Computed values

When the gas-phase dissociation ZrCl2Br2⁻ → ZrCl2Br⁻ + Br is calculated with ωB97M-V//ωB97X-D3(BJ) (remark: not checked against measurements; a ground state's spin is unsure; spin-contaminated), the dissociation energy at 0 K is 4.44 eV.